DFT results

formula; symmetry; case; theory; density of states within about 0.2 eV of the Fermi energy [states/eV per atom]
Ca₃Pd₂Sn₃(010) slab; C2/m, No. 12; 9.2 Å film; HSE12s; 0.426